ordered Mg₀.₂₅Cd₀.₇₅Te (Amm2), As-on-Te substitution (AsTe) (next to 2 Cd and 2 Mg), site fraction 1/16 | HSE06 | calculated widest gap near the Fermi level 1.773 eV | calculated gap between filled and empty levels 0.000 eV
BaLaAuTe₃ (Cmcm), neutral missing Au atom (VAu), 36-atom cell, chemical potentials of the pure elements | PET-OMAD-S (machine-learned potential) | defect formation energy 0.5 eV
YZrSe₃ (P1̄), neutral missing Zr atom (VZr), periodic cell with 30 atoms | TM | density of states within about 0.4 eV of the Fermi level 0.285 states/eV per atom
Sc7CoCl12 (R-3), neutral Cl interstitial, 40-atom cell | LDA (remark: doubtful: the moment doesn't fit the electron count, so bands are partly filled on this k-mesh) | calculated gap between filled and empty levels 0.000 eV
MgPt₆Bi (P4/mmm), neutral Bi-on-Pt antisite defect (BiPt) (next to 4 Bi and 8 Pt), periodic cell with 32 atoms | r2SCAN | density of states within about 0.4 eV of the Fermi level 0.574 states/eV per atom
RuWO₅ (110) (Pmma), 6.7-Å-thick slab | LDA | work function 5.5 eV
NaFeGe2O6 (C2/c) | r2SCAN (remark: not the ground state) | volume 12 Å³ per atom
Sc₂ZrGaN (P4/mmm), neutral Zr interstitial (Zrᵢ), 30-atom cell, chemical potentials of the pure elements | SCAN (remark: doubtful: it includes the strain energy of another functional's geometry) | defect formation energy 4.0 eV
NaFeAlH₆ (P312) | HISS | calculated widest gap near the Fermi level 4.542 eV | calculated gap between filled and empty levels 4.542 eV
ordered Cd₁.₅Hg₀.₅GeTe₄ (C2) | HSE06 | hole mass (harmonic mean over directions) 0.295 m_e | energy of mixing from Hg2GeTe4 and Cd2GeTe4 in the I-42m structure 0.533 meV/atom
Sc4In2AlN7 (Imm2), neutral N vacancy (site 2 of 7), 28-atom cell, from the pure elements | LDA (remark: doubtful: it includes the strain energy of another functional's geometry) | defect formation energy 3.4 eV
Pd4Au5 (I4/mmm), (110) surface, 12.0 Å film | HISS | density of states within about 0.2 eV of the Fermi level 0.249 states/eV per atom
Ca₂MoO₅ (100) (C2), 8.6-Å-thick slab | PBEsol | electron affinity 2.7 eV
cadmium oxide (Pm3̄n) | r2SCAN+rVV10 (remark: doubtful: it includes the strain energy of another functional's geometry) | energy of formation -1.1 eV per atom [experimental value: CdO (cubic, Fm-3m): formation enthalpy -60.86 kcal/mol (298 K)]
Ba2SrRuO6 (I4/m), P substituting for O (6-fold site), 1 in 24 | r2SCAN (remark: not the ground state) | substitution energy 5.3 eV
NbWMo₂ (110) (F4̄3m), 9.0-Å-thick slab | HSE06 (remark: doubtful) | density of states within about 0.2 eV of the Fermi level 0.563 states/eV per atom